With r2SCAN, we obtain for CuS2 (Pa-3) a formation energy per atom of -0.18 eV per atom.